Task: estimate the r2SCAN result for Er6MnTe2 in No. 189 (remark: 4f moments left out).
Answer: largest site-resolved magnetic moment 3.38 μB, spontaneous magnetization 0.05 T, magnitude of the spin polarization at the Fermi level 22 % and min(E_non-FM) − EFM 42 meV per magnetic atom